Computed values

We ran r2SCAN meta-GGA on MoTi₄C₅ in C2/m, No. 12 and found that its theoretical energy gap is 0.00 eV.
We ran PBEsol+DMFT at 600 K, paramagnetic on TiHfN in Cmmm, No. 65 and found that its DMFT mass enhancement is 1.10, its DMFT Sommerfeld coefficient per mole of formula units is 3.8 mJ/(mol K²), its DMFT local moment μ_loc (instantaneous) is 1.537 Bohr magnetons, its long-time local moment from DMFT is 0.11 Bohr magnetons and its gap in the paramagnetic DMFT spectral function is 0.0 eV.
When cubic Sc2O3 in Ia-3 (no spin) is calculated with r2SCAN meta-GGA, the formation enthalpy is -3.86 eV per atom. As measured, Sc2O3 (Ia-3) has a formation enthalpy of -455.4 kcal/mol (298 K).
When In₅CoY in P4/mmm, No. 123 is calculated with r2SCAN meta-GGA, the mass per unit volume is 7.78 g/cm3, the energy relative to the most stable decomposition products is 1 meV/atom, the cohesive energy Ec is 3.28 eV per atom and the D(EF) is 0.32 per eV per atom.